Simulation summary

r2SCAN predicts that Ca₂NiCu₄Ga₃ (#115) has a DOS at the Fermi level of 0.47 per eV per atom.